Simulation summary

Ba2CuO3 (space group Immm) was studied in Meep, on r2SCAN+rVV10 with the gap of HSE06, where its WGP extinction ratio at 248 nm equals 5.9 dB and its WGP transmission T (λ = 248 nm) equals 72 %.
Within Meep, on r2SCAN+U with the gap of HSE06, MnO6Ti2Zn (space group R3) is found to have a WGP extinction ratio at 248 nm of 10.1 dB and a WGP transmission T (λ = 248 nm) of 69 %.
In2OTi6 (space group C2/m) (gap: HSE06, wavelength: 248, period: 100, width: 30, height: 150) was studied in Meep, on PBEsol, where its WGP extinction ratio at 248 nm equals 27.9 dB and its WGP transmission T (λ = 248 nm) equals 46 %.
Pr3SnTe2 (space group C2/c) was studied in Meep, on r2SCAN+rVV10, where its WGP extinction ratio at 248 nm equals 30.9 dB and its WGP transmission T (λ = 248 nm) equals 44 %.